Ag2Ge4As3P3 in P1 by SevenNet-0 (machine-learned potential) => volume 22.8 Å^3/atom